formula  space group  theory  shear modulus [GPa]  Young's modulus [GPa]  Poisson ratio  density [g/cm³]  hydrostatic bulk modulus [GPa]  universal anisotropy index
La2Cu4AgGe3  P-4m2  r²SCAN  42.3  111  0.31  7.75  99.6  0.37
SnPt3La4  Pmm2, #25  r²SCAN  21.6  59.3  0.37  9.67  78.6  0.66
InAg2Mg  P4/mmm, #123  r²SCAN  19.8  54.4  0.37  7.75  69.7  3.5
GaZnCr4C2  P-6m2, #187  r²SCAN  86.6  214  0.24  6.38  135  0.03
SnNb4C2N  P-6m2, #187  r²SCAN  103  267  0.29  8.10  214  0.16
V2TiC3  C2/m, #12  r²SCAN  219  530  0.21  5.55  302  0.04
Na2Zn(SeO4)2·2H2O  P-1, #2  r²SCAN  24.5  62.8  0.29  3.52  47.7  0.62
AlLaSi2  P-3m1, #164  r²SCAN  41.1  105  0.28  4.24  78.8  0.71
Ir6LaGe4  P-6m2, #187  r²SCAN  96.7  254  0.31  14.9  226  0.01
Sr3ScTa2O9  P-3m1  r²SCAN  95.4  243  0.27  6.82  177  0.33
Sc3IrPd2Al3  P-62m  r²SCAN  28.9  80.4  0.39  6.53  123  1.3
ScCu5  F-43m  r²SCAN  50.0  134  0.34  7.61  136  0.02